DFT results

According to PBE+D3(BJ), the (110) surface of chalcopyrite CuGaSe2 (space group I-42d) (7.9 Å film) (remark: doubtful: it includes the strain energy of another functional's geometry) has a surface formation energy of 0.59 J m-2.

According to DFT-PBEsol, the neutral P vacancy (next to 2 B) in tetragonal B3AlP4 (space group P-4m2, #115) (32-atom cell) has a max. displacement of host atoms of 0.394 Å.

At the AM05 level, zinc-blende indium(III) nitride (110) (16.1 Å film) shows a surface formation energy of 1.36 J m-2.

At the DFT (LDA) level, rhombohedral In2Al3P4As (11-20) (space group R3m, #160) (4.0 Å film) shows a calculated band gap of 1.98 eV.

According to vdW-DF-cx, a two-dimensional structure of orthorhombic H2CrO2 (space group Cmc2_1, #36) (2 layers) (remark: not the ground state) has a magnetic moment per atom of 0.80 μB per atom.

According to DFT-PBEsol, orthorhombic CoNi3B2 (110) (space group Fmm2, #42) (3.6 Å film) has a work function φ of 4.46 eV.

At the PW91 level, trigonal ordered Si0.5Ge0.25Sn0.25 (11-20) (space group P3m1, #156) (4.1 Å film, hydrogen-capped) shows an ionization potential (IP) of 5.49 eV.

At the DFT-PBEsol level, the neutral As vacancy in hexagonal KZnAs (space group P6_3/mmc, #194) (24-atom cell) shows a calculated occupied-unoccupied gap of 0.000 eV.

According to DFT-PBE, the neutral Ti vacancy in orthorhombic ordered Hf0.5Ti0.5Si2 (space group Amm2, #38) (30-atom cell, from the pure elements) (remark: doubtful: it includes the strain energy of another functional's geometry) has an energy of formation of 2.62 eV.

According to SevenNet-l3i5 (machine-learned potential), the (0001) surface of ilmenite-type ZnTiO3 (space group R-3) (18.8 Å film) has a surface formation energy of 0.46 J m-2.

At the DFT-PBE level, trigonal K2PtSi2 (11-20) (space group P-3m1, #164) (11.5 Å film) (remark: doubtful: the cells may differ in a second way, such as a distortion that only some of them made, so their differences needn't come from the stated change) shows a surface formation energy of 0.15 J m-2.

At the DFT-PBEsol level, orthorhombic ordered Sn0.5Si2.5C (space group Amm2, #38) (remark: doubtful: the average over energy may be far from the value at the Fermi level itself, and can even change the other way) shows a density of states within about 0.4 eV of the Fermi energy of 0.216 states/eV per atom.